First-principles data

CHGNet 0.3.0 (machine-learned potential) run on Na2Be2O3 [P21/c, #14], +3.38% shear strain between [001] and [010] finished: elastic strain energy = 2.371 meV atom⁻¹, σ_shear = 2.467 GPa
GFN1-xTB (tight binding) run on Sn2GeSi [P3m1, #156], +3% uniaxial strain along [0001], other dimensions held finished: elastic strain energy = 8.007 meV atom⁻¹, uniaxial stress σ (positive in tension) = 2.990 GPa
MACE-MPA-0 (machine-learned potential) run on Mg3FeF8 [Cmmm, #65], +3.6% shear strain between [010] and [100] finished: elastic strain energy = 1.116 meV atom⁻¹, σ_shear = 0.841 GPa
DFT-PBEsol run on Ti3Al [P63/mmc], -1.5% biaxial strain in the (0001) plane finished: elastic strain energy = 6.299 meV atom⁻¹, mean in-plane stress σ∥ (positive = tensile) = -4.008 GPa
PBE+D3(BJ) run on Mo4S5Se3 [Pm], -1.6% biaxial strain in the (001) plane finished: elastic strain energy = 8.060 meV atom⁻¹, mean in-plane stress σ∥ (positive = tensile) = -4.340 GPa
DFT-PBEsol run on tetragonal PbTiO3, +2.4% uniaxial strain along [110], other dimensions held finished: elastic strain energy = 5.544 meV atom⁻¹, uniaxial stress σ (positive in tension) = 6.178 GPa
DFT-PBE run on HfSiO4 [F-43m, #216], +2% biaxial strain in the (111) plane finished: elastic strain energy = 7.395 meV atom⁻¹, mean in-plane stress σ∥ (positive = tensile) = 2.678 GPa
DFT-PBEsol run on Au2Pb [Fd-3m], +1.2% biaxial strain in the (110) plane finished: elastic strain energy = 2.428 meV atom⁻¹, mean in-plane stress σ∥ (positive = tensile) = 1.561 GPa
DFT-PBEsol run on Na4Ag4SeSTe2 [I4mm, #107], +3.6% biaxial strain in the (001) plane finished: elastic strain energy = 8.443 meV atom⁻¹, mean in-plane stress σ∥ (positive = tensile) = 1.617 GPa
PET-MAD-S 1.6 (machine-learned potential) run on ZrOs2 [P63/mmc], +1.2% biaxial strain in the (0001) plane finished: elastic strain energy = 6.720 meV atom⁻¹, mean in-plane stress σ∥ (positive = tensile) = 5.231 GPa
DFT (r2SCAN) run on In4GaAs5 [Imm2, #44], +0.75% shear strain between [010] and [100] finished: elastic strain energy = 0.104 meV atom⁻¹, σ_shear = 0.159 GPa
MACE-MPA-0 (machine-learned potential) run on polar orthorhombic ZrO2, -1.6% uniaxial strain along [001] finished: elastic strain energy = 3.054 meV atom⁻¹, uniaxial stress σ (positive in tension) = -5.150 GPa
CHGNet 0.3.0 (machine-learned potential) run on In2Ge2O7 [Fd-3m], +2.4% biaxial strain in the (001) plane finished: elastic strain energy = 11.84 meV atom⁻¹, mean in-plane stress σ∥ (positive = tensile) = 7.037 GPa
PBE+D3(BJ) run on 3R-MoSSe [R3m, #160], -3% biaxial strain in the (0001) plane, other dimensions held finished: elastic strain energy = 28.43 meV atom⁻¹, mean in-plane stress σ∥ (positive = tensile) = -8.826 GPa
SCAN run on alpha-LiFeO2-type LiInO2, +2.4% biaxial strain in the (001) plane finished: elastic strain energy = 7.892 meV atom⁻¹, mean in-plane stress σ∥ (positive = tensile) = 5.202 GPa
DFT-PBE run on Zn2As3I [C2/c, #15], +0.75% uniaxial strain along [010] finished: elastic strain energy = 0.220 meV atom⁻¹, uniaxial stress σ (positive in tension) = 0.451 GPa
PBE+D3 run on InAs, +2% biaxial strain in the (001) plane finished: elastic strain energy = 4.585 meV atom⁻¹, mean in-plane stress σ∥ (positive = tensile) = 1.260 GPa
Stillinger-Weber (force field) run on Cd2SSe [P3m1], +2% uniaxial strain along [0001] finished: elastic strain energy = 3.182 meV atom⁻¹, uniaxial stress σ (positive in tension) = 1.948 GPa
PET-OMAD-S+D3(BJ) (machine-learned potential) run on Sc2InN3 [Immm], -3% uniaxial strain along [010], other dimensions held finished: elastic strain energy = 12.99 meV atom⁻¹, uniaxial stress σ (positive in tension) = -12.97 GPa
Stillinger-Weber (force field) run on Cd4SSe3 [Cm, #8], +2% uniaxial strain along [010] finished: elastic strain energy = 2.820 meV atom⁻¹, uniaxial stress σ (positive in tension) = 1.674 GPa
GFN1-xTB (tight binding) run on CoNi3Si8 [Pm-3m, #221], -0.5% biaxial strain in the (001) plane finished: elastic strain energy = 0.132 meV atom⁻¹, mean in-plane stress σ∥ (positive = tensile) = -0.320 GPa
DFT-PBEsol run on Ni8GeSi7 [Cm], +1.6% biaxial strain in the (001) plane (remark: doubtful) finished: elastic strain energy = 4.507 meV atom⁻¹
Tersoff (force field) run on Ge3Si [P-4m2, #115], +1.5% uniaxial strain along [100], other dimensions held finished: elastic strain energy = 2.485 meV atom⁻¹, uniaxial stress σ (positive in tension) = 2.400 GPa
DFT-PBE run on HfZr3O8 [Amm2, #38], -1.5% uniaxial strain along [001] finished: elastic strain energy = 2.281 meV atom⁻¹, uniaxial stress σ (positive in tension) = -4.000 GPa